Calculated properties

aqueous Ta-O scission with H$_{2}$O$_{2}$ as the etching species (no O-O cleavage, TaO(OH)$_{2}$-OTaO(OH)$_{2}$ cluster for Ta$_{2}$O$_{5}$) (extra explicit waters: 3, etchant: 1 M, path: new group binds to the metal first) was studied in PBE0-D3(BJ)/SMD//B3LYP-D4 (remark: this method missed its lab check; includes the metal's uptake of water; the metal may hold too few waters; forms with a further bridge, which can be much lower, were left out), where its Gibbs energy of activation Δ‡G for TS1 measured from the isolated reactants (formation of the Ta-O bond, 25 °C) equals -36.2 kJ/mol, its free energy of intermediate 1 (bond not yet cleaved, new ligand other than water bound to the metal) at 25 °C with respect to the separated reactants equals -64.8 kJ/mol, its relative Gibbs energy ΔG of INT2 (bond uncleaved, incoming non-water group bound to the metal, 25 °C, separated reactants as zero) equals -66.9 kJ/mol, its free energy of the third transition state (2 hydrogen transfers) relative to the isolated reactants at 25 °C equals -38.0 kJ/mol and its third-intermediate free energy relative to infinitely separated reactants (non-water ligand added to the metal, bond still intact, T = 25 °C) equals -73.7 kJ/mol.

Within r2SCAN on HSE06 geometries, Sn on Hf's site next to Sn on Hf's site in monoclinic HfO2 [P21/c] (charge -1, spin 1/2, about C1 symmetry) (remark: this charge is never the stable one) is found to have an integrated spin density summed over all Hf sites of 0.09 electrons, an integrated spin density summed over all O sites of 0.51 electrons and an integrated spin density summed over all Sn sites of 0.40 electrons.

The Si–vacancy complex (Si$_{Zn}$–V$_{Zn}$) in zinc-blende ZnS (at the lowest point of the migration energy curve) was studied in DFT-HSE06 (remark: not checked against measurements), where its defect relaxation volume for q = 0 equals -8.2 Å³.

Si-site Ir (Ir$_{Si}$) in β-Si$_{3}$N$_{4}$ [P6$_{3}$/m] (charge 0, spin 1/2, about Cs symmetry, nucleus: Ir with 5 N at 1.86 to 2.49 Å, part of the defect and with the most spin) was studied in r2SCAN on HSE06 geometries (remark: transition-metal guests' couplings missed their lab check; the orbital term is left out, and may be large; the isotropic part lacks core polarization; in a test radical the isotropic part was over 25% off the all-electron value), where its anisotropic ¹⁹³Ir hyperfine constant b (A∥ = a + 2b) equals 19.1 MHz.

Within LAK with a full core hole on r2SCAN geometries, an O atom (neighbours Zn at 1.92 Å (which has 4 O), Zn at 1.93 Å (4 O), In at 2.25 Å (5 O), In at 2.58 Å (6 O)) in In-Zn-O in the amorphous phase (In:Zn at. ratio 1:2) (defect-free, melt-quenched sample 4, broadened by 1 eV, energy scale aligned to the experimental peak of ZnO) (remark: such values missed their lab check; a learned potential made the glass) is found to have an O K-edge onset energy (σ = 0.25 Mb) of 531.04 eV, an O K-edge XAS centroid (528–548 eV) of 538.50 eV, an E$_{peak}$ (O K-edge XAS, peak 1 of 3) of 534.5 eV, an O K-edge absorption peak energy (2nd of 3 peaks) of 539.7 eV and a position of the 3rd of 3 oxygen K-edge X-ray absorption peaks of 545.4 eV.

A Zn atom (bonded to 4 O; 2.43 Å from the defect) at interstitial H (charge +1; as a hydroxyl; nearest metals Zn at 2.3 Å, Zn at 2.4 Å, In at 2.5 Å, In at 2.7 Å and Zn at 2.9 Å) in In-Zn-O in the amorphous phase (In:Zn at. ratio 1:5) was studied in LAK on r2SCAN geometries (remark: such values missed their lab check; a learned potential made the glass), where its ⁶⁷Zn quadrupolar coupling constant C_Q equals -17.7 MHz.

Ti-site W (W$_{Ti}$) in rutile (TiO$_{2}$) (charge 0, spin 1, about Cs symmetry, nucleus: Ti with 6 O at 1.93 to 2.00 Å, 3.56 Å from the atom with the most spin) was studied in DD-PBE0 on HSE06 geometries, where its spin density integrated over the atom's Voronoi cell equals 0.064 electrons.

a C dangling bond (backed by three Si) with added SH near the interface of Al2O3 on 4H-SiC(0001) (1.1 Å deep in 4H-SiC, interface 2, C-face (000-1) 4H-SiC/Al$_{2}$O$_{3}$) was studied in HISS (remark: one site in one model; a lower structure may be missing; the passivant also bonds to other atoms; the passivant doesn't stay bonded at the defect; the defect moves or rebonds away from this site; a nearby site is lower; a lower state of another sort isn't counted; its depth differs with its charge; the same calculation in HSE06 missed its lab check), where its E(0/-1) − E$_{V}$ in terms of the 4H-SiC valence band edge equals 2.43 eV.

Within DD-PBE0, a molecule of N$_{2}$ occupying an interstice of an amorphous InGaZnO$_{4}$ network quenched at 3 kelvin per picosecond (relative to N$_{2}$ gas with E$_{F}$ at the conduction band minimum, for a void-adjacent site whose q = 0 configuration is molecular N$_{2}$ with neither N metal-bound) (remark: a learned potential made the glass; not checked against measurements; without dispersion; one site in one model; includes a lasting rearrangement of the glass) is found to have a formation energy in charge state 0 of 1.45 eV.

CH3CHI adsorbed on Ru(0001) precovered with 2.9 PF3 per nm² (1.02 nm² cell) was studied in optB88-vdW//rev-vdW-DF2 (remark: the same calculation in rev-vdW-DF2 missed its lab check on clean surfaces; an adsorbed state may be short-lived), where its energy of formation from CH$_{4}$(g), HI(g) and H$_{2}$(g) equals 1.76 eV and its ΔΔE_ads vs. clean surface (positive = weaker binding) equals -0.24 eV.

Within rev-vdW-DF2//r2SCAN+rVV10, the reaction O-H* + AlH3(NEtMe2) → O-AlH2(NEtMe2)* + H2 (first ligand exchange) on α-cristobalite SiO2(101) with 4.9 single silanols per nm² (1.63 nm² cell) (remark: not checked against measurements) is found to have a reactant E$_{ad}$ (negative for exothermic adsorption) of -0.84 eV, an overall reaction energy ΔE (isolated reactants → isolated products) of -2.11 eV, an energy of reaction with all products still adsorbed, relative to the isolated reactants of -2.19 eV and a desorption energy E$_{des}$ of the gaseous product of 0.08 eV.

Ni on Al's site in zinc-blende AlAs [F-43m] (in its lowest form at each charge) was studied in DFT-r2SCAN (remark: not checked against measurements), where its defect relaxation volume for q = 0 equals -5.7 Å³, its strain derivative of the formation energy in charge state 0 under tensile biaxial strain in the (001) plane equals 28 meV/% and its ∂E$_{form}$/∂ε for [110] uniaxial loading with free lateral relaxation, tensile strain positive, charge 0 equals 14 meV/%.

B on Al's site next to Y on Al's site in wurtzite AlN [P63mc] (charge -1, spin 1/2, about Cs symmetry) was studied in DFT-HSE06, where its integrated spin density summed over all Al sites equals 0.27 electrons, its integrated spin density summed over all B sites equals 0.43 electrons, its integrated spin density summed over all N sites equals 0.27 electrons and its integrated spin density summed over all Y sites equals 0.02 electrons.

Within DFT-HSE06, Mg-site Au (Au$_{Mg}$) in normal spinel MgAl$_{2}$O$_{4}$ is found to have a shortest Au–O bond length, q = -1 of 2.14 angstrom and a displacement of Au from the lattice site in charge state -1 of 0.02 angstrom.

Within RPBE ΔSCF on r2SCAN+rVV10 geometries, an I atom (bonded to 3 Cu of the surface; one of 3 alike) of reacted InI3 (split into In (on Cu) and 3 × I (on Cu)) on clean Cu(111) surface (areal coverage of 1.14 per square nanometer) (remark: not checked against measurements; other products may be lower) is found to have a BE(I 3d5/2) + Φ(adsorbate-free surface) − BE(I 3d5/2, I bonded to In in InI$_{3}$ gas) of -2.15 eV.

Within r2SCAN molecular dynamics, a recoiling W atom in WSe2 (2H polytype, bonded to 6 Se, 150-atom cell at 0 K, at r2SCAN+rVV10's lattice, kicked along [-1 0.52 0.48 0.11], 36° from pointing at a bonded neighbour, on a line that passes 0.9 Å from the W atom 3.2 Å ahead) is found to have a max. PKA displacement (E$_{PKA}$ = 35.7 eV) of 2.42 angstrom, a max. PKA displacement (E$_{PKA}$ = 42.8 eV) of 3.33 angstrom, a max. PKA displacement (E$_{PKA}$ = 46.9 eV) of 3.59 angstrom and a max. PKA displacement (E$_{PKA}$ = 51.4 eV) of 4.16 angstrom.

Within PBEsol ΔSCF on r2SCAN geometries, the Ga–Si complex (Ga$_{Ge}$–Si$_{Ge}$) in diamond-cubic Ge [Fd-3m] (at the measured lattice, charge -1, atom: Ge with 1 Ga at 2.43 Å and 3 Ge at 2.44 to 2.45 Å, 2.4 Å from the defect) (remark: such values missed their lab check; one k-point can split like atoms by about 0.3 eV) is found to have an E$_{B}$(Ge 2p) − E$_{B}$(Ge 2p, perfect crystal) of -0.47 eV.

The reaction H2O → OH* + H* (dissociative adsorption) on bare GaN(10-10) (0.99 nm² cell) was studied in HSE06-D3(BJ)//r2SCAN+rVV10 (remark: not checked against measurements), where its reaction energy relative to the separated reactants equals -2.08 eV and its energy change from the separated reactants to the product, at the best site located equals -2.46 eV.

Within RPBE, indium cluster (n = 4) on a bare WC(0001) substrate with an tungsten-terminated surface (lowest-energy structure found, unreacted with the surface) (remark: the same calculation in r2SCAN+rVV10 missed its lab check; a larger cell may hold a lower, longer shape) is found to have an average adatom–adatom binding energy per atom of the cluster, isolated-adatom reference (positive = attractive) of 0.27 eV, an E_(N−1) + E$_{1}$ − E$_{N}$ (adsorbed clusters and isolated adatom) of 0.40 eV, an E$_{b}$/n relative to isolated gas-phase atoms (positive = bound) of 2.57 eV and an energy required to break up into separate 2- and 2-atom clusters on the surface of 0.64 eV.

Within DFT-r2SCAN, a Ga atom (bonded to 4 O; 3.02 Å from the defect) at interstitial H (charge -1; as a hydroxyl; nearest metals Ga at 2.4 Å, Ga at 2.5 Å, Zn at 2.8 Å, Ga at 2.9 Å and Ga at 3.0 Å) in Ga-Zn-O in the amorphous phase (Ga:Zn at. ratio 5:1) (remark: such values missed their lab check; a learned potential made the glass; metals trap two of the electrons; includes a lasting rearrangement of the glass) is found to have a ⁷¹Ga quadrupole coupling constant (C_Q) of 15.0 MHz and an electric-field-gradient (EFG) asymmetry η of 0.68.

CH$_{2}$C(CH)CH$_{2}$ adsorbate on Al/Cu-terminated η2-CuAl(001) slab (axes b < c < a) was studied in RPBE//rev-vdW-DF2 (remark: the same calculation in rev-vdW-DF2 missed its lab check), where its formation energy ΔE$_{f}$ with respect to gaseous CH$_{4}$ and H$_{2}$ equals 4.68 eV.

Within PBEsol on rescaled r2SCAN geometries, cleavage through a sheet of interstitial N in the (111) plane of Si [Fd-3m] (1.95 N per nm² or 1 per 4 primitive cells of the plane, neutral cell, cut between atomic planes 2.36 Å apart) (remark: not checked against measurements; may be of another magnetic state; may depend on the slab's thickness; less certain, as the guest may lift the face's reconstruction) is found to have a change in relaxed work of separation per N atom (bulk-to-surface segregation energy, negative if embrittling) of -1.78 eV and a relaxed (W$_{sep}$ − W$_{sep}$,pure)/W$_{sep}$,pure of -19.6 %.

Within PBEsol ΔSCF on r2SCAN+rVV10 geometries, a C atom (in C4H12NSi; bonded to 3 H and Si; one of 2 alike) of reacted SiMe3(NMe2) (split into C4H12NSi (on C) and CH3 (on C)) on clean diamond C(100)(2×1), symmetric-dimer reconstruction (areal coverage of 0.99 per square nanometer) (remark: not checked against measurements; other products may be lower) is found to have a C 1s core-level shift (CLS) from the C site with 3 H and one Si as nearest neighbors in an isolated DMATMS molecule of 0.10 eV.

Within LC-ωPBE-D3(BJ)/SMD//B3LYP-D4 with no outer waters, the aqueous conversion of [Cu(NO3)3]²⁻ (distorted trigonal planar, singlet, ligand bound by 3 O) to [Cu(NO3)3(H2O)]²⁻ (tetrahedral, singlet, ligand bound by 3 O) (balanced by liquid water; ligand, in any protonation state: nitrate) (remark: not checked against measurements) is found to have a standard Gibbs free energy change at 25 °C of 10.7 kJ/mol.

the reduction [GeF$_{2}$(OH)$_{4}$]²⁻ + 2 H⁺ + 2 e⁻ = [GeOF$_{2}$]²⁻ + 3 H$_{2}$O in aqueous solution was studied in ωB97M-V/SMD//B3LYP-D4 with 12 explicit outer waters (remark: the method's mean absolute error on like measurements is 0.19 V), where its standard electrode potential vs SHE equals -0.40 V.

C on B's site next to a vacancy of B in BN [F-43m] (charge 0, spin 1, about Cs symmetry, nucleus: N with 3 B at 1.51 to 1.52 Å, with the most spin) was studied in PBEsol on HSE06 geometries, where its ¹⁴N isotropic hyperfine coupling constant equals 17.8 MHz, its dipolar hyperfine coupling T of ¹⁴N (A∥ = A$_{iso}$ + 2T) equals 12.2 MHz, its e²Qq/h (¹⁴N) equals 1.02 MHz and its spin density integrated over the atom's Voronoi cell equals 0.471 electrons.

Al-site Mn (Mn$_{Al}$) in AuAl$_{2}$ [Fm-3m] was studied in DFT-r2SCAN (remark: not checked against measurements), where its heat of solution of manganese (references: bulk Mn and bulk Al) equals 0.61 eV.

Within PBE0-D3(BJ)/SMD//B3LYP-D4 with no outer waters, the aqueous conversion of [Ti(C2H8O7P2)(OH)2(H2O)2]²⁺ (octahedral, singlet, ligand bound by 2 phosphoryl O, protonated at alcohol O and phosphoryl O ×4) to [Ti(C2H6O7P2)(H2O)5]²⁺ (pentagonal bipyramidal, singlet, ligand bound by 2 phosphoryl O, protonated at alcohol O and phosphoryl O ×2) (balanced by liquid water; ligand, in any protonation state: 1-hydroxyethane-1,1-diphosphonate) (remark: not checked against measurements) is found to have a standard Gibbs free energy change at 25 °C of 36.0 kJ/mol.

Within r2SCAN+rVV10, a polar Pca2_1 Hf$_{0.5}$Zr$_{0.5}$O$_{2}$(001) slab between the (110) faces of two tungsten electrodes shorted together (thickness 8 cation planes, ordered alloy, bcc W electrodes strained onto the film, abrupt single-domain, P with respect to cubic fluorite, top interface with its first electrode layer replaced by Mo, P directed toward the top) (remark: not checked against measurements) is found to have a zero-field surface-normal polarization of the local structure at mid-thickness (cubic fluorite taken as P = 0) of 55.0 μC cm⁻², a mid-film electric displacement of 55.2 μC cm⁻², a mid-film strain along the film normal, referenced to bulk with identical in-plane lattice constants of -0.2 % and a mean cation–anion relative polar displacement along the plane normal in the bulk of 0.29 angstrom.

Within optB86b-vdW on r2SCAN geometries, vacancy-mediated Ta diffusion in OsAl [Pm-3m] (initial Ta substitution on the Os sublattice with an Os vacancy, most stable pair places Ta on an Al site, chemical-potential bounds set by the pure elements or zero vacancy formation energy, no other compounds considered) (remark: the same calculation in r2SCAN missed its lab check; an upper bound; diffusion in real samples may be far faster) is found to have an activation energy of diffusion with equilibrium vacancies, Os-rich of 3.92 eV and an activation energy of diffusion with equilibrium vacancies, Al-rich of 3.18 eV.

Within DFT-r2SCAN, Ar trapped at a vacancy of Si in Ti5Si3 [P63/mcm] (Ar next to 8 Ti) (remark: not checked against measurements) is found to have an E$_{b}$ of interstitial Ar to the vacancy (no ZPE, E$_{b}$ > 0 for attraction) of 0.80 eV and a binding energy E$_{b}$ between the vacancy and the Ar interstitial (zero-point vibrations included, positive if binding is favourable) of 0.81 eV.

Within HISS, a threefold-coordinated In atom (two P neighbors, one O neighbor, one dangling bond) near the HfO$_{2}$/In-terminated InP(001) interface (depth 1.0 Å in InP from interface 2, between its lower cation-terminated (001) face and HfO$_{2}$) (remark: one site in one model; shallow levels aren't counted) is found to have a defect charge q stable over the whole InP bandgap of 1 e.